Relaxed structures from a DFT study of these cases:
- acetylacetone (enol) adsorbed on bare cubic TaN(100), distorted
- the reaction Hacac → acac* + H* (by O-H scission, with the H going to the surface's N; Hacac = acetylacetone (enol)) on bare cubic TaN(100), distorted
- the reaction Hacac → C5H8O2* (in which its C bonds to the surface's N; Hacac = acetylacetone (enol)) on bare cubic TaN(100), distorted

They can include metastable forms and reference structures, such as a clean host or a free molecule. Learned potentials proposed many of the starting structures, and made any amorphous part.

A slab (C5H8N48O2Ta48), relaxed in r2SCAN+rVV10 with the first 32 atoms held:
111
Lattice="12.4087 0 0 0 12.4087 0 0 0 25" pbc="T T F"
N 0 0 6
N 3.102 0 6
N 6.204 0 6
N 9.306 0 6
Ta 1.551 1.551 6
Ta 4.653 1.551 6
Ta 7.755 1.551 6
Ta 10.858 1.551 6
N 0 3.102 6
N 3.102 3.102 6
N 6.204 3.102 6
N 9.306 3.102 6
Ta 1.551 4.653 6
Ta 4.653 4.653 6
Ta 7.755 4.653 6
Ta 10.858 4.653 6
N 0 6.204 6
N 3.102 6.204 6
N 6.204 6.204 6
N 9.306 6.204 6
Ta 1.551 7.755 6
Ta 4.653 7.755 6
Ta 7.755 7.755 6
Ta 10.858 7.755 6
N 0 9.306 6
N 3.102 9.306 6
N 6.204 9.306 6
N 9.306 9.306 6
Ta 1.551 10.858 6
Ta 4.653 10.858 6
Ta 7.755 10.858 6
Ta 10.858 10.858 6
Ta 2.905 0.008 8.147
N 4.649 1.363 8.136
N 10.854 1.355 8.127
N 1.561 1.726 8.109
N 7.785 1.722 8.136
Ta 3.306 3.098 8.066
Ta 9.489 3.095 8.119
N 1.55 4.453 8.083
N 7.784 4.465 8.139
N 4.674 4.819 8.112
N 10.862 4.822 8.123
Ta 9.152 6.199 8.123
N 4.654 7.55 8.124
N 10.859 7.567 8.144
N 1.623 7.914 8.113
N 7.78 7.927 8.126
Ta 3.314 9.295 8.126
Ta 9.491 9.293 8.111
N 1.619 10.669 8.106
N 7.785 10.672 8.132
N 4.646 11.047 8.12
N 10.846 11.021 8.138
Ta 9.147 12.398 8.12
Ta 0.152 6.194 8.226
Ta 2.925 6.168 8.158
Ta 6.093 9.303 8.225
Ta 12.345 9.296 8.213
Ta 0.147 12.394 8.209
Ta 6.328 0.006 8.259
Ta 6.076 3.095 8.276
Ta 12.314 3.083 8.285
Ta 6.334 6.18 8.264
Ta 7.68 1.477 10.226
Ta 10.98 1.624 10.223
N 3.103 3.056 10.157
Ta 10.979 4.565 10.226
Ta 7.676 4.722 10.229
Ta 7.68 7.713 10.218
Ta 1.45 7.825 10.227
Ta 4.763 7.809 10.221
Ta 11.005 7.844 10.243
Ta 10.998 10.738 10.238
Ta 1.449 10.78 10.216
Ta 4.76 10.795 10.217
Ta 7.668 10.895 10.223
Ta 1.496 1.533 10.326
Ta 4.754 1.629 10.292
Ta 4.711 4.581 10.345
Ta 1.573 4.675 10.255
N 3.118 6.251 10.332
N 3.111 12.364 10.289
N 9.343 3.097 10.373
N 9.315 6.201 10.359
N 3.134 9.305 10.408
N 9.328 9.294 10.367
N 9.304 12.393 10.352
N 6.332 3.11 10.646
N 12.394 6.208 10.589
N 12.367 12.371 10.573
N 0.058 3.124 10.674
N 6.157 6.205 10.666
N 6.278 9.301 10.69
N 6.155 12.397 10.681
N 0.033 9.3 10.925
O 1.988 1.711 12.342
O 2.313 4.369 12.339
C 3.825 4.16 12.428
H 1.919 3.498 12.576
C 3.266 1.642 12.758
C 4.113 2.73 12.753
H 3.343 11.911 12.816
H 5.072 2.577 13.24
H 4.058 6.129 13.265
C 3.64 0.357 13.432
C 4.293 5.094 13.527
H 4.707 0.298 13.644
H 5.378 5.019 13.638
H 3.086 0.282 14.372
H 3.826 4.868 14.493

A slab (C5H8N48O2Ta48), relaxed in r2SCAN+rVV10 with the first 32 atoms held:
111
Lattice="12.4087 0 0 0 12.4087 0 0 0 25" pbc="T T F"
N 0 0 6
N 3.102 0 6
N 6.204 0 6
N 9.306 0 6
Ta 1.551 1.551 6
Ta 4.653 1.551 6
Ta 7.755 1.551 6
Ta 10.858 1.551 6
N 0 3.102 6
N 3.102 3.102 6
N 6.204 3.102 6
N 9.306 3.102 6
Ta 1.551 4.653 6
Ta 4.653 4.653 6
Ta 7.755 4.653 6
Ta 10.858 4.653 6
N 0 6.204 6
N 3.102 6.204 6
N 6.204 6.204 6
N 9.306 6.204 6
Ta 1.551 7.755 6
Ta 4.653 7.755 6
Ta 7.755 7.755 6
Ta 10.858 7.755 6
N 0 9.306 6
N 3.102 9.306 6
N 6.204 9.306 6
N 9.306 9.306 6
Ta 1.551 10.858 6
Ta 4.653 10.858 6
Ta 7.755 10.858 6
Ta 10.858 10.858 6
Ta 2.892 0.01 8.127
Ta 9.125 0.013 8.112
N 4.584 1.39 8.115
N 10.835 1.378 8.127
N 7.756 1.738 8.146
N 1.553 1.754 8.124
Ta 9.462 3.105 8.122
N 1.532 4.484 8.111
N 7.752 4.483 8.123
N 10.833 4.838 8.14
N 4.66 4.851 8.081
Ta 2.902 6.205 8.066
Ta 9.128 6.209 8.12
N 4.645 7.579 8.11
N 10.831 7.581 8.138
N 1.558 7.94 8.133
N 7.762 7.95 8.125
Ta 3.303 9.297 8.146
Ta 9.47 9.314 8.119
N 1.562 10.666 8.121
N 7.771 10.692 8.136
N 4.587 11.046 8.105
N 10.83 11.041 8.132
Ta 0.114 0.001 8.225
Ta 6.272 0.009 8.214
Ta 3.281 3.138 8.158
Ta 6.055 3.11 8.229
Ta 6.06 9.32 8.205
Ta 12.283 3.123 8.265
Ta 0.132 6.208 8.278
Ta 6.303 6.223 8.283
Ta 12.288 9.297 8.258
Ta 1.445 1.493 10.221
Ta 4.756 1.48 10.229
Ta 7.611 1.46 10.244
Ta 10.935 1.59 10.218
Ta 10.943 4.58 10.23
Ta 7.641 4.734 10.226
N 3.108 6.245 10.158
Ta 7.639 7.677 10.221
Ta 10.939 7.824 10.227
Ta 10.951 10.812 10.222
Ta 1.447 10.915 10.217
Ta 4.759 10.929 10.214
Ta 7.62 10.974 10.237
N 3.09 3.05 10.334
Ta 4.635 4.625 10.254
Ta 1.498 4.719 10.346
Ta 1.458 7.67 10.291
Ta 4.718 7.764 10.326
N 3.1 9.344 10.288
N 9.289 0.008 10.366
N 9.301 3.102 10.36
N 9.275 6.204 10.375
N 9.314 9.317 10.351
N 3.074 12.405 10.407
N 6.223 3.094 10.593
N 12.287 6.192 10.647
N 6.251 9.339 10.569
N 12.339 0.001 10.687
N 0.052 3.095 10.669
N 6.155 6.173 10.673
N 0.057 9.311 10.679
N 6.174 0.002 10.92
O 3.895 4.93 12.341
O 4.229 7.587 12.342
C 2.385 5.144 12.43
H 4.292 5.799 12.578
C 2.101 6.575 12.753
C 2.954 7.658 12.762
H 2.874 9.797 12.814
H 1.142 6.732 13.24
H 2.139 3.177 13.271
C 2.586 8.945 13.436
C 1.912 4.214 13.531
H 0.829 4.299 13.645
H 1.52 9.003 13.66
H 3.15 9.023 14.369
H 2.383 4.439 14.495

A slab (C5H8N48O2Ta48), relaxed in r2SCAN+rVV10 with the first 32 atoms held:
111
Lattice="12.4087 0 0 0 12.4087 0 0 0 25" pbc="T T F"
N 0 0 6
N 3.102 0 6
N 6.204 0 6
N 9.306 0 6
Ta 1.551 1.551 6
Ta 4.653 1.551 6
Ta 7.755 1.551 6
Ta 10.858 1.551 6
N 0 3.102 6
N 3.102 3.102 6
N 6.204 3.102 6
N 9.306 3.102 6
Ta 1.551 4.653 6
Ta 4.653 4.653 6
Ta 7.755 4.653 6
Ta 10.858 4.653 6
N 0 6.204 6
N 3.102 6.204 6
N 6.204 6.204 6
N 9.306 6.204 6
Ta 1.551 7.755 6
Ta 4.653 7.755 6
Ta 7.755 7.755 6
Ta 10.858 7.755 6
N 0 9.306 6
N 3.102 9.306 6
N 6.204 9.306 6
N 9.306 9.306 6
Ta 1.551 10.858 6
Ta 4.653 10.858 6
Ta 7.755 10.858 6
Ta 10.858 10.858 6
Ta 9.171 0.031 8.111
N 4.623 1.356 8.108
N 10.869 1.385 8.137
N 1.577 1.722 8.096
Ta 3.302 3.066 8.139
Ta 9.443 3.095 8.113
N 1.602 4.456 8.105
N 4.597 4.826 8.086
Ta 9.168 6.213 8.119
N 4.599 7.58 8.098
N 10.866 7.575 8.135
N 1.601 7.946 8.103
Ta 9.449 9.285 8.103
N 1.598 10.673 8.099
N 7.78 10.702 8.129
N 10.836 11.022 8.147
N 4.624 11.051 8.094
Ta 6.304 0.014 8.239
N 7.757 1.738 8.162
Ta 6.057 3.105 8.207
Ta 12.318 3.107 8.239
N 7.756 4.505 8.164
N 10.851 4.82 8.15
Ta 0.155 6.198 8.192
Ta 2.884 6.203 8.165
N 7.753 7.906 8.155
Ta 3.321 9.321 8.163
Ta 6.053 9.29 8.196
Ta 12.325 9.309 8.227
Ta 0.152 12.397 8.206
Ta 2.9 12.407 8.163
Ta 6.278 6.237 8.27
Ta 4.768 1.48 10.226
Ta 1.437 1.618 10.216
Ta 10.974 1.669 10.234
Ta 10.982 4.55 10.244
Ta 1.423 4.573 10.222
Ta 4.757 4.702 10.197
Ta 1.43 7.844 10.22
Ta 10.991 7.876 10.233
Ta 10.99 10.747 10.241
Ta 1.435 10.79 10.219
Ta 4.761 10.952 10.209
Ta 7.636 10.983 10.227
Ta 7.627 1.442 10.256
N 9.307 3.116 10.35
Ta 7.646 4.749 10.261
N 3.069 6.21 10.341
N 9.331 6.185 10.327
Ta 4.813 7.64 10.317
N 3.139 9.3 10.338
N 9.325 9.321 10.291
N 3.064 0.004 10.388
N 9.303 0.006 10.354
N 3.135 3.116 10.354
Ta 7.664 7.642 10.407
N 12.381 6.206 10.547
N 6.23 9.336 10.484
N 12.373 0.005 10.554
N 6.242 3.09 10.571
N 0.027 3.096 10.904
N 0.029 9.316 10.921
N 6.177 12.407 10.905
N 6.165 6.087 11.231
O 8.004 7.907 12.388
H 3.864 5.215 12.462
O 4.986 7.502 12.604
C 5.791 6.199 12.662
H 5.599 8.201 12.881
H 5.226 4.148 12.978
C 4.779 5.143 13.066
C 7.965 7.083 13.416
C 6.914 6.252 13.616
H 10.045 6.889 13.766
H 4.467 5.286 14.102
C 9.145 7.164 14.326
H 6.88 5.614 14.489
H 9.282 8.193 14.665
H 9.045 6.505 15.186

A slab (C5H8N48O2Ta48), relaxed in r2SCAN+rVV10 with the first 32 atoms held:
111
Lattice="12.4087 0 0 0 12.4087 0 0 0 25" pbc="T T F"
N 0 0 6
N 3.102 0 6
N 6.204 0 6
N 9.306 0 6
Ta 1.551 1.551 6
Ta 4.653 1.551 6
Ta 7.755 1.551 6
Ta 10.858 1.551 6
N 0 3.102 6
N 3.102 3.102 6
N 6.204 3.102 6
N 9.306 3.102 6
Ta 1.551 4.653 6
Ta 4.653 4.653 6
Ta 7.755 4.653 6
Ta 10.858 4.653 6
N 0 6.204 6
N 3.102 6.204 6
N 6.204 6.204 6
N 9.306 6.204 6
Ta 1.551 7.755 6
Ta 4.653 7.755 6
Ta 7.755 7.755 6
Ta 10.858 7.755 6
N 0 9.306 6
N 3.102 9.306 6
N 6.204 9.306 6
N 9.306 9.306 6
Ta 1.551 10.858 6
Ta 4.653 10.858 6
Ta 7.755 10.858 6
Ta 10.858 10.858 6
Ta 2.9 0.012 8.143
Ta 9.162 0.023 8.136
N 4.629 1.359 8.103
N 10.891 1.383 8.106
N 1.559 1.743 8.112
N 7.738 1.711 8.107
Ta 3.307 3.086 8.149
Ta 9.464 3.083 8.073
N 1.567 4.447 8.119
N 7.757 4.492 8.122
N 4.607 4.822 8.117
N 10.856 4.806 8.147
Ta 2.888 6.184 8.15
Ta 9.163 6.204 8.122
N 4.597 7.559 8.102
N 10.858 7.587 8.138
N 1.606 7.939 8.098
N 7.771 7.926 8.146
Ta 9.456 9.307 8.115
N 1.612 10.672 8.103
N 7.769 10.696 8.132
N 4.626 11.049 8.111
N 10.852 11.026 8.148
Ta 0.149 0 8.22
Ta 6.07 3.089 8.218
Ta 0.145 6.194 8.213
Ta 6.287 6.206 8.23
Ta 3.329 9.308 8.151
Ta 6.063 9.301 8.191
Ta 12.329 9.309 8.224
Ta 6.313 0.014 8.269
Ta 12.276 3.106 8.314
Ta 1.456 1.536 10.213
Ta 4.769 1.527 10.217
N 9.256 3.155 10.165
Ta 1.45 4.647 10.217
Ta 4.787 4.77 10.235
Ta 4.774 7.691 10.224
Ta 7.624 7.656 10.244
Ta 1.441 7.829 10.215
Ta 10.985 7.881 10.239
Ta 10.995 10.745 10.246
Ta 1.441 10.785 10.22
Ta 4.778 10.934 10.22
Ta 7.661 10.978 10.229
Ta 7.738 1.52 10.342
Ta 10.894 1.638 10.293
N 3.138 3.11 10.339
Ta 7.645 4.762 10.267
N 9.296 6.233 10.324
N 9.317 9.307 10.348
N 9.338 12.376 10.335
Ta 10.919 4.558 10.375
N 3.069 6.216 10.38
N 3.144 9.313 10.358
N 3.072 12.406 10.379
N 6.203 3.124 10.528
N 12.374 6.219 10.544
N 6.242 9.323 10.547
N 12.371 12.4 10.566
N 0.091 3.077 10.726
N 6.192 0.031 10.803
N 6.179 6.236 10.949
N 0.041 9.303 10.909
O 10.155 1.814 12.349
O 10.447 4.417 12.376
C 8.635 1.971 12.454
H 10.522 2.681 12.641
C 8.342 3.382 12.833
C 9.172 4.473 12.833
H 9.11 6.611 12.924
H 7.375 3.525 13.308
H 8.476 12.387 13.256
C 8.211 1 13.541
C 8.824 5.75 13.535
H 7.126 1.039 13.667
H 7.762 5.81 13.771
H 8.683 1.221 14.505
H 9.399 5.812 14.464

A slab (C5H8N48O2Ta48), relaxed in r2SCAN+rVV10 with the first 32 atoms held:
111
Lattice="12.4087 0 0 0 12.4087 0 0 0 25" pbc="T T F"
N 0 0 6
N 3.102 0 6
N 6.204 0 6
N 9.306 0 6
Ta 1.551 1.551 6
Ta 4.653 1.551 6
Ta 7.755 1.551 6
Ta 10.858 1.551 6
N 0 3.102 6
N 3.102 3.102 6
N 6.204 3.102 6
N 9.306 3.102 6
Ta 1.551 4.653 6
Ta 4.653 4.653 6
Ta 7.755 4.653 6
Ta 10.858 4.653 6
N 0 6.204 6
N 3.102 6.204 6
N 6.204 6.204 6
N 9.306 6.204 6
Ta 1.551 7.755 6
Ta 4.653 7.755 6
Ta 7.755 7.755 6
Ta 10.858 7.755 6
N 0 9.306 6
N 3.102 9.306 6
N 6.204 9.306 6
N 9.306 9.306 6
Ta 1.551 10.858 6
Ta 4.653 10.858 6
Ta 7.755 10.858 6
Ta 10.858 10.858 6
N 4.619 1.353 8.097
N 10.83 1.399 8.149
N 1.594 1.739 8.098
N 7.78 1.709 8.131
Ta 9.433 3.141 8.118
N 1.601 4.466 8.099
N 7.736 4.504 8.127
N 4.599 4.831 8.081
N 10.876 4.835 8.14
Ta 9.176 6.184 8.115
N 4.598 7.586 8.119
N 10.849 7.589 8.15
N 7.762 7.9 8.147
N 1.607 7.956 8.111
Ta 3.31 9.342 8.143
Ta 9.45 9.318 8.111
N 1.578 10.684 8.094
N 10.87 11.029 8.14
N 4.621 11.057 8.106
Ta 9.172 12.38 8.111
Ta 0.153 0.014 8.203
Ta 2.896 0.003 8.165
Ta 3.319 3.088 8.165
Ta 6.041 3.112 8.189
Ta 12.322 3.106 8.235
Ta 0.16 6.215 8.194
Ta 2.891 6.209 8.169
Ta 6.054 9.304 8.194
Ta 12.32 9.303 8.235
N 7.761 10.669 8.154
Ta 6.304 12.392 8.233
Ta 6.279 6.164 8.271
Ta 4.766 1.442 10.205
Ta 7.628 1.417 10.229
Ta 1.43 1.622 10.218
Ta 10.981 1.669 10.242
Ta 10.983 4.543 10.238
Ta 1.43 4.579 10.219
Ta 4.774 7.676 10.232
Ta 7.649 7.665 10.233
Ta 1.437 7.834 10.228
Ta 10.988 7.866 10.244
Ta 10.976 10.742 10.235
Ta 1.437 10.793 10.215
Ta 4.768 10.915 10.224
Ta 7.631 10.959 10.248
N 3.133 3.102 10.339
N 9.313 3.11 10.345
Ta 4.785 4.734 10.31
N 9.325 6.213 10.33
N 6.24 3.072 10.444
Ta 7.649 4.776 10.406
N 3.067 6.213 10.369
N 3.147 9.288 10.352
N 9.309 9.297 10.35
N 3.062 12.406 10.387
N 9.302 12.404 10.354
N 12.372 0.003 10.549
N 12.381 6.208 10.55
N 6.237 9.312 10.563
N 0.031 3.103 10.91
N 0.031 9.316 10.906
N 6.178 12.396 10.902
N 6.188 6.293 11.2
O 7.441 4.858 12.459
C 6.329 5.741 12.582
C 5.039 4.955 12.796
H 4.133 5.54 12.932
H 3.717 1.999 13.138
H 6.875 3.562 13.11
C 5.027 3.668 13.291
O 6.124 2.958 13.443
H 7.51 7.345 13.37
H 2.894 3.539 13.469
C 6.597 6.798 13.631
C 3.785 2.95 13.678
H 5.767 7.508 13.682
H 6.737 6.338 14.611
H 3.827 2.707 14.743

A slab (C5H8N48O2Ta48), relaxed in r2SCAN+rVV10 with the first 32 atoms held:
111
Lattice="12.4087 0 0 0 12.4087 0 0 0 25" pbc="T T F"
N 0 0 6
N 3.102 0 6
N 6.204 0 6
N 9.306 0 6
Ta 1.551 1.551 6
Ta 4.653 1.551 6
Ta 7.755 1.551 6
Ta 10.858 1.551 6
N 0 3.102 6
N 3.102 3.102 6
N 6.204 3.102 6
N 9.306 3.102 6
Ta 1.551 4.653 6
Ta 4.653 4.653 6
Ta 7.755 4.653 6
Ta 10.858 4.653 6
N 0 6.204 6
N 3.102 6.204 6
N 6.204 6.204 6
N 9.306 6.204 6
Ta 1.551 7.755 6
Ta 4.653 7.755 6
Ta 7.755 7.755 6
Ta 10.858 7.755 6
N 0 9.306 6
N 3.102 9.306 6
N 6.204 9.306 6
N 9.306 9.306 6
Ta 1.551 10.858 6
Ta 4.653 10.858 6
Ta 7.755 10.858 6
Ta 10.858 10.858 6
N 4.603 1.35 8.107
N 10.847 1.361 8.141
N 7.806 1.611 8.1
N 1.612 1.753 8.094
Ta 3.325 3.105 8.145
Ta 6.03 3.052 8.101
Ta 9.462 3.092 8.11
N 1.584 4.483 8.098
N 7.755 4.467 8.123
N 4.669 4.827 8.122
N 10.855 4.833 8.14
Ta 9.154 6.194 8.115
N 4.633 7.531 8.11
N 10.798 7.663 8.138
N 1.629 7.925 8.109
N 7.773 7.935 8.134
Ta 3.324 9.294 8.138
Ta 9.379 9.431 8.136
N 1.606 10.669 8.107
N 7.628 10.723 8.109
N 4.64 11.046 8.107
N 10.975 11.004 8.144
Ta 0.185 0.008 8.191
Ta 2.896 0.002 8.166
Ta 12.326 3.101 8.219
Ta 0.148 6.226 8.191
Ta 2.914 6.195 8.155
Ta 6.03 9.289 8.223
Ta 9.227 12.286 8.161
Ta 6.329 6.172 8.305
Ta 12.358 9.301 8.256
Ta 6.285 0.032 8.351
Ta 1.441 1.625 10.211
Ta 11.001 1.652 10.236
N 6.219 3.114 10.206
Ta 10.988 4.535 10.235
Ta 1.424 4.579 10.209
Ta 4.76 7.743 10.216
Ta 7.687 7.657 10.234
Ta 1.433 7.833 10.229
Ta 10.986 7.878 10.24
Ta 1.457 10.779 10.235
Ta 4.763 10.855 10.229
Ta 7.747 10.945 10.234
Ta 4.802 1.481 10.291
N 3.123 3.095 10.306
N 9.337 3.095 10.325
Ta 7.696 4.724 10.286
Ta 10.996 10.752 10.253
N 3.084 0.003 10.365
N 9.362 0.022 10.404
Ta 7.687 1.498 10.36
Ta 4.729 4.696 10.352
N 3.07 6.188 10.35
N 9.331 6.197 10.366
N 3.148 9.295 10.405
N 9.31 9.294 10.399
N 12.373 6.213 10.534
N 6.264 9.301 10.576
N 12.402 12.401 10.552
N 6.194 6.239 10.74
N 6.217 12.318 10.767
N 0.034 3.1 10.914
N 0.037 9.31 10.929
O 7.492 3.927 12.367
O 4.841 4.242 12.363
C 7.294 2.41 12.453
H 6.638 4.312 12.664
C 5.871 2.124 12.791
C 4.778 2.96 12.783
H 2.635 2.888 12.853
H 5.718 1.161 13.27
H 9.276 2.183 13.263
C 8.246 1.939 13.535
C 3.493 2.584 13.457
H 8.175 0.853 13.64
H 3.435 1.514 13.661
H 3.424 3.125 14.406
H 8.032 2.395 14.509

A slab (C5H8N48O2Ta48), relaxed in r2SCAN+rVV10 with the first 32 atoms held:
111
Lattice="12.4087 0 0 0 12.4087 0 0 0 25" pbc="T T F"
N 0 0 6
N 3.102 0 6
N 6.204 0 6
N 9.306 0 6
Ta 1.551 1.551 6
Ta 4.653 1.551 6
Ta 7.755 1.551 6
Ta 10.858 1.551 6
N 0 3.102 6
N 3.102 3.102 6
N 6.204 3.102 6
N 9.306 3.102 6
Ta 1.551 4.653 6
Ta 4.653 4.653 6
Ta 7.755 4.653 6
Ta 10.858 4.653 6
N 0 6.204 6
N 3.102 6.204 6
N 6.204 6.204 6
N 9.306 6.204 6
Ta 1.551 7.755 6
Ta 4.653 7.755 6
Ta 7.755 7.755 6
Ta 10.858 7.755 6
N 0 9.306 6
N 3.102 9.306 6
N 6.204 9.306 6
N 9.306 9.306 6
Ta 1.551 10.858 6
Ta 4.653 10.858 6
Ta 7.755 10.858 6
Ta 10.858 10.858 6
Ta 9.316 0.187 8.132
N 4.673 1.357 8.11
N 1.611 1.709 8.087
N 7.685 1.694 8.101
Ta 9.459 2.948 8.134
Ta 3.298 3.085 8.138
N 1.554 4.433 8.105
N 10.807 4.702 8.093
N 4.62 4.862 8.103
Ta 2.884 6.188 8.119
Ta 9.12 6.177 8.125
N 4.619 7.619 8.109
N 10.808 7.585 8.112
N 7.812 7.961 8.11
Ta 9.526 9.34 8.122
Ta 3.249 9.358 8.107
N 1.506 10.738 8.072
N 7.872 10.779 8.113
N 10.876 11.067 8.114
Ta 12.247 2.969 8.154
Ta 6.072 3.114 8.234
N 7.783 4.45 8.152
Ta 0.076 6.205 8.202
Ta 6.342 6.208 8.217
N 1.573 7.946 8.157
Ta 12.295 9.308 8.238
Ta 6.108 9.354 8.194
N 4.651 11.052 8.154
Ta 2.974 12.39 8.216
Ta 12.405 0.146 8.285
Ta 6.351 12.397 8.305
N 10.838 1.486 8.898
Ta 1.594 1.453 10.213
Ta 4.706 1.572 10.215
Ta 4.729 4.665 10.193
Ta 1.448 4.768 10.22
Ta 11.034 4.846 10.2
Ta 7.661 7.669 10.198
Ta 10.994 7.676 10.229
Ta 4.714 7.817 10.183
Ta 10.919 10.704 10.199
Ta 1.541 10.925 10.2
Ta 4.753 10.901 10.242
Ta 7.654 10.908 10.224
N 9.247 3.236 10.317
Ta 1.397 7.65 10.274
N 9.336 9.253 10.34
N 9.338 12.291 10.323
Ta 7.716 1.404 10.372
N 3.115 3.133 10.386
Ta 7.602 4.753 10.374
N 3.075 6.233 10.364
N 9.312 6.236 10.358
N 3.117 9.32 10.356
N 6.217 3.071 10.507
N 12.398 3.079 10.525
N 3.16 12.383 10.535
N 0.071 9.286 10.624
N 6.233 9.304 10.596
N 6.147 -0.001 10.728
N 6.061 6.284 10.656
N 0.035 12.323 10.756
Ta 11.095 1.416 10.86
N 0.028 6.201 11.021
H 9.385 3.162 11.33
O 7.891 4.534 12.311
O 9.995 1.592 12.434
C 8.497 1.415 12.553
H 8.769 11.653 12.65
C 8.322 0.059 13.233
C 7.637 3.757 13.369
H 7.259 12.258 13.381
C 7.91 2.436 13.483
H 8.814 0.05 14.214
H 6.101 5.011 14.152
H 7.638 2.038 14.459
C 7.024 4.534 14.496
H 7.698 5.338 14.805
H 6.803 3.906 15.356
